DFT (PBEsol) predicts that rhombohedral Ir₄ZrBi₃O₁₄ (213̄1) (No. 166) has a surface energy per unit area of 1.2 J m-2.

DFT (PBEsol) gives rhombohedral Ta₂ZrN₂ (011̄8) (No. 166) an electron work function of 3.7 eV.

DFT (r2SCAN) predicts that orthorhombic Si₃B₃P₃H₁₆ (No. 24) has a mass per unit volume of 0.36 g/cm3, a ΔE vs. competing phases of 35 meV atom⁻¹ and a cohesive energy of 3.30 eV atom⁻¹.

PBEsol+DMFT at 600 K with U = 3 eV and a fixed double counting gives hexagonal Pd₃Ni₂Ba (No. 191) (u: 3.0, double counting: fixed, kelvin: 600) a magnetic-ion share of the DMFT DOS at the gap edge where that share is smaller (0 if gapless or if a wide band sets the gap) of 0.00 %.

r2SCAN+rVV10 predicts that Ru3Te5 (C2/c) has a calculated E_g^dir of 0.34 eV.

r2SCAN+U+rVV10 predicts that monoclinic ZrCr₂NiO₆ (No. 13) has a mass per unit volume of 5.83 g/cm3 and a ΔE vs. competing phases of 43 meV atom⁻¹.

r2SCAN+rVV10 predicts that ErY3Cu4Ge4 (P-3m1) has an E_form of -0.8 eV atom⁻¹.

r2SCAN+U+rVV10 predicts that rhombohedral Ni₃BiO₆ (No. 148) has an average volume per atom of 11 A^3/atom.

HSE06, with r2SCAN's spin-orbit correction predicts that orthorhombic ZnGeAsP (No. 24) (light: sun, lifetime: 1, gap: HSE06, bands: semilocal) has a calculated cell absorber E_g of 1.62 eV.

PBEsol+DMFT at 600 K with a fixed double counting predicts that hexagonal Mn₃Mo₂Si (No. 194) (double counting: fixed, kelvin: 600) has a magnetic-ion share of the DMFT DOS at the gap edge where that share is smaller (0 if gapless or if a wide band sets the gap) of 0.00 %.

DFT (r2SCAN) gives hexagonal LiF (No. 194) a modulus of elasticity in shear of 53 GPa and an elastic modulus of 129 GPa. When LiF (Fm-3m) is measured, the shear modulus is 45.8 GPa (single crystal, geometric mean [C44(C11-C12)/2]^1/2 from single-crystal stiffnesses). When LiF (cubic, Fm-3m) is measured, the Young's modulus is 116 GPa (polycrystal, 293 K, isotropic average from single-crystal data).

DFT (r2SCAN) predicts that Nb2V3Sb4 (C2/m) has a magnetization M of 0.0 Bohr magnetons per atom.

DFT (r2SCAN) predicts that monoclinic RhCa₂GeO₆ (No. 14) has an average volume per atom of 11 A^3/atom.

DFT (r2SCAN) predicts that V3Cr5Ag2 (P4/nmm) has an E_form of 0.0 eV atom⁻¹.

r2SCAN+U predicts that orthorhombic PtCoBaO₄ (No. 59) has a calculated E_g^dir of 1.86 eV.

DFT (r2SCAN) predicts that orthorhombic Al₂Ag₃La₃ (No. 47) has a magnetization M of 0.0 Bohr magnetons per atom.